Relaxed structures from a DFT study of interstitial C in Al2O3 (R-3c)

They can include metastable forms and reference structures, such as a clean host or a free molecule. Learned potentials proposed many of the starting structures, and made any amorphous part.

A periodic cell (Al76CO114), relaxed in HSE06:
191
Lattice="4.7529 10.9763 -4.3267 7.1293 -9.6043 -4.3267 -11.8822 -1.372 -4.3267" pbc="T T T"
O -0.729 -1.485 -11.898
O 1.65 0.113 -11.898
O -0.912 1.369 -11.891
Al 0.001 -0.002 -11.057
Al -0.005 -2.758 -10.586
Al -2.365 1.373 -10.571
Al 2.372 1.407 -10.589
O 3.061 -2.922 -9.83
O 3.315 0.069 -9.757
O 5.492 1.351 -9.776
O 3.1 2.898 -9.755
O -1.647 -5.379 -9.738
O -3.822 -4.127 -9.727
O 0.909 -4.124 -9.737
O -1.647 -2.855 -9.734
O -4.022 -1.257 -9.734
O 0.725 -1.263 -9.75
O 5.455 -1.236 -9.702
O -1.447 0.001 -9.731
O -4.023 1.259 -9.738
O 0.737 1.261 -9.728
O -1.644 2.855 -9.73
O -3.83 4.112 -9.741
O 0.917 4.123 -9.73
O -1.647 5.374 -9.735
Al 2.381 -1.379 -9.013
Al -4.739 -5.503 -8.88
Al 0.001 -5.49 -8.902
Al -2.372 -1.37 -8.894
Al 7.13 -1.369 -8.88
Al -4.752 2.742 -8.899
Al 0.004 2.745 -8.889
Al 4.741 2.857 -8.904
Al -2.381 6.854 -8.896
Al 4.835 0.249 -8.499
Al -4.75 -8.24 -8.41
Al -2.377 -4.114 -8.418
Al 2.384 -4.124 -8.418
Al -4.756 -0.008 -8.417
Al 0.016 0 -8.402
Al 9.505 -0.003 -8.409
Al -2.375 4.11 -8.417
Al 2.365 4.138 -8.414
Al -4.763 8.229 -8.419
C 3.892 -1.744 -7.809
O -0.923 -9.59 -7.593
O -3.103 -8.338 -7.572
O -5.472 -6.759 -7.564
O -0.727 -6.741 -7.58
O -3.294 -5.487 -7.571
O 1.451 -5.487 -7.579
O 4.018 -4.378 -7.555
O -5.476 -4.247 -7.554
O -0.731 -4.224 -7.575
O -3.104 -2.633 -7.571
O -5.674 -1.374 -7.572
O -0.914 -1.371 -7.572
O 8.595 -1.372 -7.567
O -3.102 -0.115 -7.575
O 1.67 -0.119 -7.553
O 6.464 -0.062 -7.619
O -5.482 1.478 -7.582
O -0.723 1.482 -7.571
O 8.794 1.49 -7.567
O 4.02 1.656 -7.62
O -3.298 2.737 -7.58
O 1.453 2.755 -7.573
O 6.222 2.778 -7.573
O -5.484 3.995 -7.582
O -0.731 4.006 -7.566
O 8.791 4.006 -7.569
O 4.026 4.083 -7.588
O -7.86 5.595 -7.574
O -3.1 5.589 -7.593
O 1.638 5.61 -7.57
O -5.686 6.852 -7.588
O -0.931 6.867 -7.56
O -3.114 8.12 -7.57
O 6.463 -2.662 -7.544
O 1.657 -2.637 -7.542
O 4.135 -0.668 -7.135
Al -4.756 5.467 -6.754
Al -2.395 9.614 -6.767
Al -7.123 -6.86 -6.729
Al 2.367 -6.861 -6.739
Al -2.373 -6.846 -6.734
Al 4.843 -2.962 -6.688
Al -0.014 -2.75 -6.73
Al -4.755 -2.747 -6.731
Al 9.504 -2.75 -6.731
Al -7.129 1.369 -6.739
Al -2.376 1.369 -6.735
Al 2.388 1.391 -6.733
Al 7.145 1.391 -6.732
Al -0.008 5.492 -6.726
Al 4.756 5.52 -6.73
Al 2.395 -9.592 -6.267
Al -0.004 -5.467 -6.262
Al -7.132 -1.37 -6.26
Al -2.383 -1.372 -6.251
Al -9.502 2.744 -6.252
Al -4.753 2.731 -6.256
Al 4.756 2.775 -6.261
Al -2.387 6.854 -6.251
Al 7.134 6.862 -6.251
Al 4.746 -5.58 -6.249
Al -4.754 -5.488 -6.243
Al 2.289 -1.351 -6.157
Al 7.135 -1.375 -6.238
Al -0.002 2.746 -6.248
Al 2.367 6.863 -6.248
O 3.107 -8.119 -5.405
O 5.685 -6.892 -5.4
O 0.928 -6.822 -5.423
O -1.655 -5.578 -5.417
O 3.106 -5.61 -5.398
O 7.862 -5.609 -5.406
O 5.484 -4.083 -5.386
O -8.781 -4.004 -5.409
O -4.032 -4.002 -5.403
O 0.722 -3.993 -5.404
O -6.214 -2.745 -5.406
O -1.466 -2.741 -5.41
O 3.294 -2.732 -5.394
O -8.779 -1.486 -5.408
O -4.032 -1.486 -5.41
O 0.683 -1.475 -5.381
O -6.403 0.11 -5.413
O -1.654 0.108 -5.407
O -8.585 1.374 -5.414
O -3.834 1.358 -5.42
O 0.907 1.384 -5.403
O 5.663 1.364 -5.432
O -6.403 2.628 -5.418
O -1.652 2.622 -5.413
O 3.107 2.645 -5.415
O -4.028 4.197 -5.416
O 0.728 4.231 -5.409
O 5.482 4.238 -5.412
O -1.466 5.489 -5.395
O 3.295 5.497 -5.406
O 0.72 6.752 -5.409
O 5.48 6.753 -5.413
O 3.099 8.342 -5.406
O 0.92 9.604 -5.417
O 5.538 -1.548 -5.339
O 3.039 0.133 -5.322
Al 4.754 -8.246 -4.556
Al -2.384 -4.106 -4.566
Al 2.375 -4.112 -4.565
Al -9.501 0 -4.574
Al -4.76 -0.002 -4.577
Al 4.753 -0.022 -4.59
Al -2.383 4.087 -4.567
Al 2.383 4.117 -4.57
Al 4.748 8.231 -4.568
Al -0.016 0.022 -4.547
Al 2.396 -6.846 -4.085
Al -4.76 -2.743 -4.087
Al -0.014 -2.737 -4.076
Al 4.759 -2.738 -4.062
Al -2.382 1.349 -4.092
Al -7.128 1.381 -4.1
Al 2.373 1.376 -4.069
Al 0.014 5.47 -4.09
Al 4.749 5.486 -4.091
O -3.304 -0.015 -3.25
O -5.478 1.265 -3.26
O 3.835 4.114 -3.25
O 1.655 -5.363 -3.246
O -0.931 -4.098 -3.241
O 3.835 -4.113 -3.241
O -3.113 -2.854 -3.245
O 1.643 -2.848 -3.244
O -5.492 -1.261 -3.243
O -0.74 -1.258 -3.235
O 4.022 -1.26 -3.236
O 1.439 0.004 -3.227
O -0.734 1.256 -3.241
O 4.029 1.262 -3.241
O -3.104 2.792 -3.235
O 1.653 2.855 -3.243
O -0.909 4.09 -3.246
O 1.658 5.367 -3.247
Al -2.383 -1.379 -2.398
Al 2.371 -1.368 -2.4
Al 0.012 2.733 -2.401
Al -0.005 -0.005 -1.915
O 0.917 -1.373 -1.078
O -1.651 -0.116 -1.076
O 0.731 1.479 -1.079

A periodic cell (Al76CO114, charge -1, net moment 1 μB), relaxed in HSE06:
191
Lattice="4.7529 10.9763 -4.3267 7.1293 -9.6043 -4.3267 -11.8822 -1.372 -4.3267" pbc="T T T"
O -0.727 -1.475 -11.901
O 1.644 0.117 -11.908
O -0.95 1.388 -11.868
Al 0.003 0.012 -11.065
Al 0.009 -2.734 -10.581
Al -2.374 1.376 -10.567
Al 2.379 1.374 -10.627
O 3.298 0.001 -9.751
O -1.642 -5.343 -9.717
O -3.83 -4.095 -9.71
O 0.922 -4.11 -9.737
O -1.638 -2.841 -9.737
O 3.099 -2.849 -9.746
O -4.001 -1.261 -9.745
O 0.73 -1.255 -9.741
O 5.479 -1.258 -9.745
O -1.451 0.004 -9.73
O -4.014 1.263 -9.728
O 0.732 1.265 -9.738
O 5.484 1.26 -9.745
O -1.654 2.858 -9.719
O 3.102 2.855 -9.74
O -3.836 4.115 -9.726
O 0.92 4.116 -9.723
O -1.657 5.381 -9.723
Al -4.762 -5.464 -8.862
Al 0.009 -5.49 -8.889
Al -2.365 -1.369 -8.89
Al 2.38 -1.364 -8.909
Al 7.128 -1.373 -8.898
Al -4.753 2.74 -8.884
Al 0 2.744 -8.882
Al 4.748 2.738 -8.906
Al -2.384 6.867 -8.895
Al -4.761 -8.217 -8.374
Al -2.369 -4.114 -8.405
Al 2.365 -4.109 -8.42
Al -4.734 -0.001 -8.411
Al 0.006 0.004 -8.419
Al 4.759 -0.007 -8.433
Al 9.507 0.007 -8.419
Al -2.374 4.119 -8.403
Al 2.379 4.118 -8.414
Al -4.759 8.259 -8.425
O -0.917 -9.605 -7.577
O -3.105 -8.335 -7.563
O 1.457 -5.479 -7.567
O -5.484 -4.236 -7.561
O -0.722 -4.218 -7.568
O 3.985 -4.203 -7.563
O -3.08 -2.634 -7.562
O 1.643 -2.629 -7.581
O 6.402 -2.626 -7.576
O -5.591 -1.424 -7.593
O -0.914 -1.367 -7.574
O 3.836 -1.38 -7.59
O 8.587 -1.35 -7.569
O -3.091 -0.108 -7.569
O 1.66 -0.116 -7.588
O 6.405 -0.114 -7.583
O -5.465 1.485 -7.569
O -0.718 1.484 -7.566
O 4.038 1.472 -7.601
O 8.777 1.486 -7.573
O -3.289 2.748 -7.56
O 1.462 2.747 -7.569
O 6.214 2.738 -7.578
O -5.475 4.009 -7.574
O -0.73 4.003 -7.571
O 4.029 3.997 -7.576
O 8.761 4.007 -7.56
O -7.847 5.61 -7.569
O -3.108 5.605 -7.574
O 1.647 5.601 -7.572
O -5.67 6.869 -7.577
O -0.926 6.862 -7.574
O -3.108 8.125 -7.586
O -5.499 -6.744 -7.532
O -0.713 -6.724 -7.538
O -3.294 -5.47 -7.54
Al 2.393 1.37 -6.766
Al -7.142 -6.863 -6.714
Al -2.374 -6.856 -6.726
Al 2.365 -6.861 -6.73
Al -4.725 -2.764 -6.725
Al -0.002 -2.742 -6.73
Al 4.757 -2.737 -6.737
Al 9.516 -2.705 -6.724
Al -7.144 1.361 -6.733
Al -2.365 1.375 -6.724
Al 7.142 1.364 -6.735
Al -4.753 5.493 -6.735
Al -0.008 5.489 -6.726
Al 4.748 5.477 -6.724
Al -2.384 9.611 -6.747
Al 2.375 -9.605 -6.255
Al -7.1 -1.383 -6.283
Al 2.373 -1.394 -6.269
Al 7.146 -1.373 -6.258
Al 4.784 2.728 -6.266
Al -2.379 6.864 -6.255
Al -4.759 -5.497 -6.233
Al -0.004 -5.486 -6.245
Al 4.699 -5.447 -6.246
Al -2.371 -1.371 -6.247
Al -4.749 2.745 -6.246
Al 0.02 2.74 -6.222
Al -9.548 2.817 -6.22
Al 2.372 6.852 -6.242
Al 7.121 6.85 -6.244
O 3.098 -8.12 -5.407
O 0.919 -6.863 -5.406
O 5.606 -6.823 -5.389
O -1.649 -5.597 -5.396
O 3.078 -5.594 -5.402
O -8.784 -4.005 -5.413
O -4.027 -4.008 -5.401
O 0.721 -4.01 -5.403
O 5.465 -3.994 -5.392
O -1.461 -2.75 -5.406
O -6.203 -2.747 -5.411
O 3.291 -2.749 -5.406
O -8.779 -1.471 -5.447
O -4.016 -1.488 -5.402
O 0.717 -1.505 -5.434
O 5.502 -1.504 -5.425
O -6.397 0.107 -5.417
O -1.645 0.109 -5.411
O 3.164 0.058 -5.449
O 0.951 1.328 -5.435
O -3.825 1.369 -5.407
O 5.722 1.354 -5.444
O -6.367 2.647 -5.394
O -1.638 2.633 -5.392
O 3.158 2.577 -5.445
O -4.022 4.236 -5.411
O 5.487 4.218 -5.41
O 0.712 4.266 -5.442
O -1.469 5.5 -5.41
O 3.298 5.472 -5.409
O 5.476 6.742 -5.403
O 0.722 6.761 -5.414
O 3.1 8.336 -5.402
O 0.914 9.602 -5.413
O 7.833 -5.564 -5.302
O -8.519 1.49 -5.291
Al -9.537 0.055 -4.7
Al 4.741 -8.231 -4.556
Al -2.379 -4.118 -4.557
Al 2.361 -4.116 -4.557
Al -4.759 -0.004 -4.573
Al 0.003 -0.015 -4.567
Al 4.841 -0.034 -4.59
Al -2.383 4.13 -4.562
Al 2.387 4.07 -4.591
Al 4.754 8.232 -4.567
Al 2.499 1.214 -4.173
Al 2.369 -6.862 -4.085
Al 4.746 -2.763 -4.084
Al -4.756 -2.745 -4.085
Al -0.008 -2.75 -4.084
Al -7.13 1.384 -4.067
Al -2.389 1.365 -4.083
Al 0.013 5.485 -4.072
Al 4.748 5.481 -4.076
O -5.484 -1.263 -3.251
O 1.429 -0.148 -3.329
O 4.235 1.181 -3.335
C 1.461 2.958 -3.278
O 1.641 -5.388 -3.237
O -0.925 -4.123 -3.238
O 3.823 -4.127 -3.239
O -3.111 -2.862 -3.242
O 1.641 -2.886 -3.242
O -0.757 -1.287 -3.246
O 4.043 -1.29 -3.249
O -3.312 -0.006 -3.246
O -0.776 1.219 -3.223
O -5.482 1.259 -3.242
O -3.126 2.858 -3.247
O 3.853 4.121 -3.23
O -1.016 4.182 -3.226
O 1.643 5.474 -3.226
O 2.201 1.98 -2.657
Al -2.388 -1.378 -2.403
Al 2.378 -1.397 -2.417
Al -0.166 2.777 -2.354
Al -0.012 -0.003 -1.929
O 0.917 -1.376 -1.085
O -1.669 -0.119 -1.076
O 0.593 1.462 -0.979

A periodic cell (Al76CO114, charge -2), relaxed in HSE06:
191
Lattice="4.7529 10.9763 -4.3267 7.1293 -9.6043 -4.3267 -11.8822 -1.372 -4.3267" pbc="T T T"
O -0.732 -1.472 -11.9
O 1.632 0.097 -11.887
O -0.963 1.393 -11.86
Al 0.004 0.016 -11.067
Al 2.378 1.371 -10.692
Al 0.01 -2.731 -10.58
Al -2.373 1.379 -10.567
O 3.302 0.001 -9.756
O -1.648 -5.325 -9.718
O -3.838 -4.088 -9.704
O 0.927 -4.107 -9.737
O -1.641 -2.832 -9.738
O 3.106 -2.846 -9.742
O -4.004 -1.26 -9.745
O 0.725 -1.261 -9.73
O 5.482 -1.263 -9.741
O -1.454 0.003 -9.731
O -4.01 1.265 -9.73
O 0.731 1.264 -9.744
O 5.492 1.258 -9.74
O -1.653 2.863 -9.714
O 3.099 2.854 -9.749
O -3.831 4.119 -9.729
O 0.916 4.118 -9.718
O -1.657 5.385 -9.715
Al -4.773 -5.457 -8.853
Al 0.008 -5.491 -8.893
Al -2.369 -1.364 -8.892
Al 2.381 -1.357 -8.909
Al 7.126 -1.38 -8.892
Al -4.747 2.741 -8.885
Al 0.008 2.736 -8.882
Al 4.743 2.735 -8.912
Al -2.391 6.872 -8.895
Al -4.766 -8.213 -8.38
Al -2.37 -4.112 -8.405
Al 2.373 -4.108 -8.419
Al -4.748 0 -8.411
Al 0.009 0.005 -8.423
Al 4.755 -0.004 -8.437
Al 9.503 0.006 -8.418
Al -2.365 4.121 -8.399
Al 2.379 4.108 -8.415
Al -4.758 8.282 -8.418
O -0.894 -9.6 -7.568
O -3.112 -8.324 -7.574
O 1.465 -5.469 -7.562
O -5.492 -4.23 -7.558
O -0.721 -4.211 -7.569
O 4.002 -4.207 -7.564
O -3.085 -2.634 -7.561
O 1.648 -2.63 -7.579
O 6.403 -2.631 -7.571
O -5.594 -1.425 -7.592
O -0.919 -1.367 -7.575
O 3.836 -1.374 -7.584
O 8.584 -1.35 -7.567
O -3.097 -0.11 -7.573
O 1.662 -0.118 -7.591
O 6.404 -0.118 -7.583
O -5.451 1.495 -7.568
O -0.726 1.483 -7.578
O 4.037 1.47 -7.603
O 8.772 1.485 -7.576
O 1.459 2.742 -7.572
O 6.216 2.738 -7.585
O -3.28 2.751 -7.56
O -5.455 4.023 -7.583
O -0.722 4.003 -7.556
O 4.036 3.999 -7.59
O 8.758 4.011 -7.559
O -7.841 5.62 -7.568
O -3.102 5.605 -7.569
O 1.648 5.589 -7.561
O -5.667 6.874 -7.575
O -0.921 6.857 -7.567
O -3.102 8.119 -7.581
O -5.509 -6.738 -7.521
O -0.7 -6.704 -7.513
O -3.297 -5.461 -7.531
Al -7.147 -6.859 -6.711
Al -2.377 -6.861 -6.731
Al 2.37 -6.853 -6.729
Al -4.732 -2.762 -6.723
Al -0.001 -2.741 -6.733
Al 4.754 -2.735 -6.734
Al 9.52 -2.704 -6.723
Al -7.148 1.385 -6.726
Al -2.364 1.37 -6.729
Al 2.393 1.369 -6.739
Al 7.14 1.366 -6.738
Al -4.749 5.501 -6.735
Al 0.003 5.481 -6.709
Al 4.747 5.471 -6.722
Al -2.387 9.615 -6.748
Al 2.375 -9.604 -6.254
Al -7.099 -1.37 -6.304
Al -2.378 -1.379 -6.251
Al 2.366 -1.379 -6.262
Al 7.139 -1.37 -6.253
Al 4.781 2.733 -6.272
Al -2.372 6.862 -6.254
Al -4.761 -5.499 -6.228
Al -0.006 -5.483 -6.24
Al 4.722 -5.457 -6.244
Al 0.025 2.736 -6.216
Al -9.588 2.822 -6.215
Al -4.739 2.752 -6.249
Al 2.38 6.831 -6.227
Al 7.121 6.855 -6.246
O 0.917 1.307 -5.472
O 5.726 1.358 -5.46
O 3.158 2.597 -5.476
O 3.101 -8.119 -5.408
O 0.924 -6.861 -5.405
O 5.606 -6.828 -5.4
O -1.654 -5.594 -5.39
O 3.087 -5.591 -5.404
O -8.786 -4.011 -5.414
O -4.032 -4.009 -5.396
O 0.719 -4.012 -5.4
O 5.461 -3.985 -5.392
O -1.469 -2.758 -5.407
O -6.205 -2.745 -5.413
O 3.285 -2.742 -5.407
O -8.757 -1.508 -5.427
O -4.021 -1.489 -5.401
O 0.704 -1.514 -5.441
O 5.488 -1.489 -5.424
O -6.406 0.116 -5.418
O -1.659 0.1 -5.42
O 3.122 0.083 -5.426
O -3.827 1.366 -5.407
O -1.641 2.626 -5.396
O -6.332 2.665 -5.383
O -4.01 4.243 -5.411
O 0.735 4.232 -5.388
O 5.507 4.223 -5.429
O -1.457 5.493 -5.407
O 3.306 5.462 -5.399
O 5.478 6.749 -5.405
O 0.724 6.751 -5.409
O 3.095 8.328 -5.397
O 0.906 9.594 -5.414
O 7.807 -5.546 -5.276
O -8.482 1.609 -5.235
Al -9.54 0.115 -4.936
Al 4.747 -8.229 -4.56
Al 2.363 -4.115 -4.559
Al -4.77 -0.004 -4.574
Al -0.015 -0.021 -4.581
Al 4.797 -0.003 -4.607
Al -2.372 4.124 -4.56
Al 4.755 8.239 -4.562
Al -2.385 -4.123 -4.55
Al 2.425 4.016 -4.5
Al 2.369 -6.862 -4.087
Al -0.014 -2.754 -4.085
Al -4.761 -2.749 -4.084
Al 4.74 -2.746 -4.086
Al 2.393 1.3 -4.093
Al -2.403 1.359 -4.088
Al 0.028 5.475 -4.065
Al 4.766 5.497 -4.086
Al -7.132 1.394 -4.043
O 4.271 1.222 -3.371
O -5.486 -1.265 -3.252
O 4.03 -1.274 -3.255
O 1.374 -0.173 -3.342
O -3.125 2.859 -3.252
O 1.643 -5.384 -3.241
O -0.926 -4.129 -3.234
O 3.823 -4.119 -3.24
O -3.119 -2.874 -3.239
O 1.638 -2.885 -3.245
O -0.785 -1.308 -3.249
O -3.323 -0.014 -3.247
O -0.806 1.194 -3.233
O -5.477 1.262 -3.237
O -0.986 4.159 -3.228
O 3.925 4.151 -3.245
O 1.647 5.482 -3.226
C 1.604 2.86 -3.135
Al -2.404 -1.392 -2.402
Al 2.367 -1.39 -2.419
O 2.322 1.765 -2.414
Al -0.116 2.731 -2.395
Al -0.037 -0.02 -1.94
O 0.911 -1.377 -1.089
O -1.686 -0.132 -1.077
O 0.524 1.437 -0.957

A periodic cell (Al76CO114), relaxed in DD-r2SCAN (32.2% exact exchange):
191
Lattice="4.7188 10.8976 -4.2966 7.0782 -9.5354 -4.2966 -11.797 -1.3622 -4.2966" pbc="T T T"
O -0.725 -1.474 -11.815
O 1.638 0.11 -11.812
O -0.905 1.36 -11.807
Al -0.001 -0.002 -10.979
Al -0.008 -2.739 -10.513
Al -2.349 1.364 -10.497
Al 2.356 1.392 -10.512
O 3.037 -2.894 -9.756
O -1.636 -5.342 -9.669
O -3.797 -4.097 -9.658
O 0.9 -4.096 -9.671
O -1.637 -2.835 -9.666
O 0.713 -1.254 -9.682
O -3.993 -1.249 -9.665
O -1.44 0.001 -9.662
O 3.29 0.057 -9.681
O -3.995 1.251 -9.669
O 0.731 1.252 -9.658
O 5.453 1.342 -9.706
O -1.632 2.834 -9.661
O 3.078 2.873 -9.685
O -3.804 4.083 -9.671
O 0.91 4.093 -9.661
O -1.635 5.336 -9.665
O 5.429 -1.22 -9.649
Al 2.347 -1.374 -8.942
Al -4.704 -5.464 -8.815
Al -0.001 -5.452 -8.837
Al -2.356 -1.36 -8.831
Al 7.082 -1.359 -8.821
Al -4.719 2.723 -8.834
Al 0.003 2.726 -8.825
Al 4.707 2.833 -8.84
Al -2.364 6.805 -8.831
Al -4.715 -8.181 -8.35
Al -2.362 -4.085 -8.359
Al 2.364 -4.094 -8.357
Al -4.723 -0.008 -8.358
Al 9.437 -0.002 -8.352
Al 4.809 0.242 -8.437
Al -2.358 4.082 -8.356
Al 2.348 4.107 -8.354
Al -4.728 8.17 -8.359
Al 0.011 0.002 -8.344
C 3.867 -1.732 -7.75
O 6.423 -0.062 -7.565
O 3.991 1.64 -7.566
O -0.915 -9.524 -7.535
O -3.081 -8.28 -7.517
O -5.433 -6.712 -7.509
O -0.722 -6.695 -7.525
O -3.271 -5.449 -7.517
O 1.441 -5.449 -7.524
O 3.99 -4.338 -7.499
O -5.437 -4.215 -7.5
O -0.729 -4.195 -7.521
O -3.083 -2.615 -7.518
O 1.627 -2.623 -7.497
O 6.414 -2.643 -7.49
O -5.634 -1.364 -7.519
O -0.911 -1.36 -7.518
O 8.536 -1.363 -7.514
O -3.082 -0.113 -7.521
O 1.658 -0.12 -7.504
O -5.443 1.467 -7.528
O -0.72 1.471 -7.517
O 8.731 1.479 -7.514
O -3.274 2.718 -7.525
O 1.443 2.735 -7.518
O 6.178 2.757 -7.519
O -5.445 3.968 -7.528
O -0.726 3.978 -7.512
O 8.727 3.978 -7.515
O 3.996 4.052 -7.534
O -3.079 5.55 -7.537
O -7.805 5.554 -7.521
O 1.626 5.569 -7.516
O -5.645 6.803 -7.533
O -0.923 6.817 -7.508
O -3.092 8.063 -7.517
O 4.103 -0.659 -7.087
Al -7.072 -6.811 -6.679
Al -2.357 -6.799 -6.684
Al 2.35 -6.811 -6.689
Al -4.721 -2.727 -6.682
Al -0.018 -2.731 -6.683
Al 9.435 -2.731 -6.682
Al -7.078 1.359 -6.689
Al -2.36 1.36 -6.686
Al 2.371 1.38 -6.683
Al 7.094 1.381 -6.683
Al -4.723 5.43 -6.703
Al -0.008 5.454 -6.678
Al 4.722 5.48 -6.682
Al -2.374 9.543 -6.716
Al 4.813 -2.94 -6.63
Al 2.378 -9.523 -6.224
Al 4.711 -5.539 -6.205
Al -4.72 -5.449 -6.198
Al -0.005 -5.429 -6.218
Al -7.081 -1.36 -6.214
Al -2.367 -1.361 -6.208
Al 7.085 -1.364 -6.196
Al -9.435 2.723 -6.208
Al -4.72 2.713 -6.211
Al -0.003 2.726 -6.204
Al 4.721 2.754 -6.217
Al -2.369 6.809 -6.206
Al 2.351 6.813 -6.205
Al 7.082 6.812 -6.207
Al 2.279 -1.344 -6.124
O 3.085 -8.061 -5.366
O 0.921 -6.774 -5.383
O 5.643 -6.842 -5.361
O 3.084 -5.569 -5.359
O 7.806 -5.568 -5.366
O -1.643 -5.539 -5.378
O -8.717 -3.976 -5.37
O -4.002 -3.974 -5.365
O 0.717 -3.966 -5.366
O -6.17 -2.725 -5.368
O -1.456 -2.722 -5.372
O 3.273 -2.715 -5.359
O -8.716 -1.474 -5.369
O -4.002 -1.474 -5.372
O -6.357 0.109 -5.374
O -1.642 0.107 -5.369
O -8.525 1.363 -5.374
O -3.807 1.35 -5.38
O 0.899 1.374 -5.365
O 5.62 1.353 -5.393
O -6.357 2.61 -5.378
O -1.641 2.606 -5.373
O 3.084 2.627 -5.375
O -4 4.17 -5.375
O 0.722 4.2 -5.37
O 5.443 4.207 -5.373
O -1.457 5.452 -5.355
O 3.271 5.457 -5.368
O 0.716 6.703 -5.37
O 5.442 6.705 -5.374
O 3.078 8.282 -5.368
O 0.915 9.537 -5.38
O 5.447 -4.056 -5.344
O 0.682 -1.465 -5.346
O 5.496 -1.536 -5.304
O 3.014 0.132 -5.28
Al 4.715 -0.021 -4.554
Al 4.72 -8.187 -4.523
Al -2.366 -4.077 -4.532
Al 2.358 -4.084 -4.532
Al -9.434 0 -4.538
Al -4.725 -0.002 -4.543
Al -0.014 0.02 -4.516
Al -2.366 4.061 -4.533
Al 2.365 4.088 -4.536
Al 4.714 8.172 -4.535
Al 2.378 -6.797 -4.056
Al -4.725 -2.723 -4.058
Al -2.364 1.341 -4.064
Al -7.077 1.369 -4.069
Al 0.013 5.432 -4.061
Al 4.715 5.447 -4.062
Al -0.012 -2.718 -4.049
Al 4.725 -2.719 -4.03
Al 2.355 1.365 -4.04
O 1.642 -5.325 -3.222
O -0.923 -4.069 -3.218
O 3.808 -4.084 -3.216
O -3.091 -2.832 -3.222
O 1.632 -2.827 -3.222
O -0.734 -1.25 -3.213
O 3.992 -1.252 -3.213
O -5.45 -1.249 -3.223
O -3.278 -0.013 -3.227
O 1.429 0.004 -3.202
O -0.729 1.248 -3.218
O -5.439 1.257 -3.236
O 3.999 1.254 -3.216
O -3.083 2.775 -3.212
O 1.64 2.834 -3.219
O -0.903 4.062 -3.221
O 3.808 4.084 -3.226
O 1.645 5.329 -3.223
Al -2.364 -1.368 -2.381
Al 2.354 -1.358 -2.381
Al 0.012 2.713 -2.382
Al -0.005 -0.005 -1.902
O 0.91 -1.364 -1.07
O -1.638 -0.114 -1.068
O 0.726 1.467 -1.07
